DFT results

## C4MoSi2Ta (P3m1), at 4 GPa
HSE06 results
volume: 11.7 A^3/atom

## HfSe6SnTa (P3m1)
rVV10 results
volume: 25.3 A^3/atom